Computed values

According to ωB97X-D3(BJ), gaseous WF3Cl⁺ (doublet, cation of: chlorotrifluorotungsten) has a distance between the central W atom and a coordinating F atom of 1.795 Å, an internuclear separation R(W–Cl) of 2.167 Å, a minimum Cl-W-F angle of 103 °, a ∠(Cl–W–F)_max of 119 °, a min ∠F-W-F of 102 ° and a largest angle subtended at W by two F atoms of 129 °. At the PBE0-D3(BJ) level, gaseous WF2(OH)4 shows a W-L bond length (L bound through F) of 1.887 Å, a d_min(W-O), central atom to ligand of 1.854 Å, a longest W-O bond length, centre to ligand of 1.906 Å, an intrinsic atomic orbital partial charge on the central tungsten of 2.22 e and a Q_Bader of the central W of 3.36 e. At the ωB97X-D3(BJ) level, the transition state for WF6 + Si(OCH3)(OSiH3)3 → W(CH3O)F5 + SiF(OSiH3)3 in the gas phase (singlet path; second reactant: a molecular model of a methoxy group; surface modeled: silica) shows a d(W–F) of the breaking bond of 2.08 Å, a MBO of the breaking W–F bond of 0.49, a d(Si–O) of the breaking bond of 1.81 Å, a MBO of the breaking Si–O bond of 0.71, a r(W–O) for the bond being formed of 2.07 Å and a BO_Mayer(W–O) of the forming bond of 0.64. At the ωB97X-D3(BJ) level, the vapor-phase ligand metathesis of WF6 with SiH2Cl2 giving WHF5 and SiHCl2F shows an internuclear separation of the reacting W–F bond in the first reactant of 1.84 Å, a MBO of the reacting W–F bond in reactant 1 of 1.09, a W Hirshfeld charge (first reactant) of 0.99 e, a separation between the Si and H atoms of the second reactant's reacting bond of 1.47 Å, a Mayer bond order of the reacting Si-H bond in the second reactant of 0.94 and a net atomic charge of Si in the second reactant from Hirshfeld analysis of 0.35 e. According to ωB97X-D3(BJ), the gas-phase reaction WF6 + HOSiH2OSiH2OH → W(OSiH2OSiH2OH)F5 + HF (second reactant: a molecular model of a pair of neighbouring silanols; surface modeled: silica) has an internuclear separation of the reacting W–F bond in the first reactant of 1.84 Å, a MBO of the reacting W–F bond in reactant 1 of 1.09, a W Hirshfeld charge (first reactant) of 0.99 e, a separation between the H and O atoms of the second reactant's reacting bond of 0.97 Å and a Mayer bond order of the reacting H-O bond in the second reactant of 0.93. At the PBE0-D3(BJ) level, gaseous WF3 shows a W-L bond length (L bound through F) of 1.859 Å, an intrinsic atomic orbital partial charge on the central tungsten of 1.49 e and a Q_Bader of the central W of 2.00 e. According to ωB97X-D3(BJ), gaseous WF2(NH2)⁺ (triplet, cation of: amidodifluorotungsten) (remark: a ground state's spin is unsure) has a distance between the central W atom and a coordinating F atom of 1.810 Å, an internuclear separation R(W–N) of 1.869 Å, a bond angle ∠(F–W–F) of 139 ° and a ∠F–W–N of 110 °. At the ωB97X-D3(BJ) level, the product adduct of W(OSiH2OSiH2OH)F5 and HF resulting from the gas-phase reaction between WF6 and HOSiH2OSiH2OH (singlet; second reactant: a molecular model of a pair of neighbouring silanols; surface modeled: silica) shows a scissile W–F bond distance of 4.05 Å, a bond order (Mayer) of the W–F bond broken on going from reactants to products of 0.03, a scissile H–O bond distance of 3.17 Å, a bond order (Mayer) of the H–O bond broken on going from reactants to products of 0.00, a separation of the tungsten and oxygen atoms between which the reaction forms a bond of 1.81 Å and a W–O Mayer BO (bond made in the reaction) of 1.30. At the ωB97X-D3(BJ) level, gaseous WF2Cl2⁺ (doublet, cation of: dichlorodifluorotungsten) shows a distance between the central W atom and a coordinating F atom of 1.797 Å, a distance between the central W atom and a coordinating Cl atom of 2.172 Å, a bond angle ∠(Cl–W–Cl) of 109 °, a minimum Cl-W-F angle of 104 °, a ∠(Cl–W–F)_max of 105 ° and a bond angle ∠(F–W–F) of 129 °. At the ωB97X-D3(BJ) level, the reactant complex for WF6 + Si(NH2)4 → W(NHSi(NH2)3)F5 + HF in the gas phase (singlet; second reactant: a molecular model of an amino group; surface modeled: silicon nitride) shows a scissile W–F bond distance of 1.88 Å, a bond order (Mayer) of the W–F bond broken on going from reactants to products of 0.99, a scissile H–N bond distance of 1.02 Å, a bond order (Mayer) of the H–N bond broken on going from reactants to products of 0.92, a separation of the tungsten and nitrogen atoms between which the reaction forms a bond of 2.25 Å and a W–N Mayer BO (bond made in the reaction) of 0.59. According to ωB97X-D3(BJ), the transition state for WF6 + HOSiH2OSiH2OH → W(OSiH2OSiH2OH)F5 + HF in the gas phase (singlet path; path: proton relay through the neighboring OH; second reactant: a molecular model of a pair of neighbouring silanols; surface modeled: silica) has a d(W–F) of the breaking bond of 2.04 Å, a MBO of the breaking W–F bond of 0.62, a H-O distance (shorter breaking bond) of 1.04 Å, a H-O Mayer bond order (shorter breaking bond) of 0.75, a H-O distance (longer breaking bond) of 1.47 Å and a H-O Mayer bond order (longer breaking bond) of 0.21. According to ωB97X-D3(BJ), the gas-phase reaction WF6 + Si(OSiH3)3 → WF5 + SiF(OSiH3)3 (second reactant: a molecular model of an E′ centre, which is a threefold Si with an unpaired electron; surface modeled: silica) has an internuclear separation of the reacting W–F bond in the first reactant of 1.84 Å, a MBO of the reacting W–F bond in reactant 1 of 1.09 and a W Hirshfeld charge (first reactant) of 0.99 e. According to PBE0-D3(BJ), gaseous WF5Cl has a W-L bond length (L bound through F) of 1.834 Å, a W-L bond length (L bound through Cl) of 2.257 Å, an intrinsic atomic orbital partial charge on the central tungsten of 2.30 e and a Q_Bader of the central W of 3.42 e. According to ωB97X-D3(BJ), the vapor-phase ligand metathesis of WF6 with SiH(CH3)3 giving WHF5 and SiF(CH3)3 has an internuclear separation of the reacting W–F bond in the first reactant of 1.84 Å, a MBO of the reacting W–F bond in reactant 1 of 1.09, a W Hirshfeld charge (first reactant) of 0.99 e, a separation between the Si and H atoms of the second reactant's reacting bond of 1.49 Å, a Mayer bond order of the reacting Si-H bond in the second reactant of 0.94 and a net atomic charge of Si in the second reactant from Hirshfeld analysis of 0.36 e. According to ωB97X-D3(BJ), the gas-phase reaction WF6 + cyclo[OSiH2OSiH2OSiH2OSiH2] → W(OSiH2OSiH2OSiH2OSiH2F)F5 (second reactant: a molecular model of a siloxane ring of four Si; surface modeled: silica) has an interatomic distance of the former W–F bond in the product of 3.66 Å, a residual W···F Mayer bond order in the product after cleavage of that bond of 0.00, a length of the newly formed W–O bond in the product of 1.81 Å, a Mayer bond order between the newly bonded W and O atoms in the product of 1.29, a length of the newly formed Si–F bond in the product of 1.61 Å and a Mayer bond order between the newly bonded Si and F atoms in the product of 1.02. According to ωB97X-D3(BJ), the product complex for the gas-phase ligand-exchange reaction WF6 + AlH(CH3)2 → WHF5 + Al(CH3)2F (2S+1 = 1) has a scissile W–F bond distance of 2.08 Å, a bond order (Mayer) of the W–F bond broken on going from reactants to products of 0.46, a scissile Al–H bond distance of 3.85 Å, a bond order (Mayer) of the Al–H bond broken on going from reactants to products of 0.00, a separation of the tungsten and hydrogen atoms between which the reaction forms a bond of 1.67 Å and a W–H Mayer BO (bond made in the reaction) of 0.95. At the ωB97X-D3(BJ) level, gaseous WF2 (name: tungsten difluoride) (remark: a ground state's spin is unsure) shows a distance between the central W atom and a coordinating F atom of 1.829 Å and a bond angle ∠(F–W–F) of 180 °. According to ωB97X-D3(BJ), the product complex of the gas-phase ligand exchange WF6 + BH3 → WHF5 + BH2F (singlet) has a scissile W–F bond distance of 3.35 Å, a bond order (Mayer) of the W–F bond broken on going from reactants to products of 0.03, a scissile B–H bond distance of 1.33 Å, a bond order (Mayer) of the B–H bond broken on going from reactants to products of 0.47, a separation of the tungsten and hydrogen atoms between which the reaction forms a bond of 1.86 Å and a W–H Mayer BO (bond made in the reaction) of 0.46. At the ωB97X-D3(BJ) level, the product complex of the gas-phase abstraction WF6 + SiH3 → WF5 + SiH3F (doublet) shows a scissile W–F bond distance of 2.23 Å, a bond order (Mayer) of the W–F bond broken on going from reactants to products of 0.24, a separation of the silicon and fluorine atoms between which the reaction forms a bond of 1.67 Å and a Si–F Mayer BO (bond made in the reaction) of 0.80. According to ωB97X-D3(BJ), gaseous WF2(NH2) (name: amidodifluorotungsten) (remark: a ground state's spin is unsure) has a distance between the central W atom and a coordinating F atom of 1.839 Å, an internuclear separation R(W–N) of 1.897 Å, a bond angle ∠(F–W–F) of 137 ° and a ∠F–W–N of 111 °. At the ωB97X-D3(BJ) level, gaseous WF2Cl2⁻ (doublet, anion of: dichlorodifluorotungsten) shows a distance between the central W atom and a coordinating F atom of 1.858 Å, a distance between the central W atom and a coordinating Cl atom of 2.358 Å, a bond angle ∠(Cl–W–Cl) of 180 °, a ∠Cl–W–F of 90 ° and a bond angle ∠(F–W–F) of 180 °. At the ωB97X-D3(BJ) level, the gas-phase insertion reaction of SiCl2 with WOF4 giving WO(SiCl2F)F3 shows an interatomic distance of the former W–F bond in the product of 3.49 Å, a residual W···F Mayer bond order in the product after cleavage of that bond of 0.00, a length of the newly formed W–Si bond in the product of 2.56 Å, a Mayer bond order between the newly bonded W and Si atoms in the product of 0.86, a length of the newly formed Si–F bond in the product of 1.59 Å and a Mayer bond order between the newly bonded Si and F atoms in the product of 1.18. At the ωB97X-D3(BJ) level, the transition structure for the gas-phase insertion reaction between WOF4 and SiCl2 to give WO(SiCl2F)F3 (singlet-state reaction) shows a d(W–F) of the breaking bond of 2.00 Å, a MBO of the breaking W–F bond of 0.61, a r(W–Si) for the bond being formed of 2.74 Å, a BO_Mayer(W–Si) of the forming bond of 0.42, a r(Si–F) for the bond being formed of 2.13 Å and a BO_Mayer(Si–F) of the forming bond of 0.33. At the ωB97X-D3(BJ) level, the gas-phase reaction WF6 + Si(OH)(CH3)(OSiH3)2 → W(OSi(CH3)(OSiH3)2)F5 + HF (second reactant: a molecular model of a silanol beside a methyl; surface modeled: a low-k organosilicate) shows an internuclear separation of the reacting W–F bond in the first reactant of 1.84 Å, a MBO of the reacting W–F bond in reactant 1 of 1.09, a W Hirshfeld charge (first reactant) of 0.99 e, a separation between the H and O atoms of the second reactant's reacting bond of 0.96 Å and a Mayer bond order of the reacting H-O bond in the second reactant of 0.93. At the PBE0-D3(BJ) level, gaseous WF shows a W-L bond length (L bound through F) of 1.885 Å, an intrinsic atomic orbital partial charge on the central tungsten of 0.56 e and a Q_Bader of the central W of 0.69 e. At the ωB97X-D3(BJ) level, the initial complex of WF6 with AlCl3 on the gas-phase ligand-exchange pathway to WClF5 + AlCl2F (2S+1 = 1) shows a scissile W–F bond distance of 1.93 Å, a bond order (Mayer) of the W–F bond broken on going from reactants to products of 0.69, a scissile Al–Cl bond distance of 2.09 Å, a bond order (Mayer) of the Al–Cl bond broken on going from reactants to products of 1.17, a separation of the tungsten and chlorine atoms between which the reaction forms a bond of 4.10 Å and a W–Cl Mayer BO (bond made in the reaction) of 0.03. According to ωB97X-D3(BJ), the transition state for conversion of WF6 and CH3OH into W(CH3O)F5 and HF by homogeneous vapor-phase protonolysis (singlet-state reaction) has a d(W–F) of the breaking bond of 2.25 Å, a MBO of the breaking W–F bond of 0.43, a d(H–O) of the breaking bond of 1.30 Å, a MBO of the breaking H–O bond of 0.32, a r(W–O) for the bond being formed of 2.00 Å and a BO_Mayer(W–O) of the forming bond of 0.84.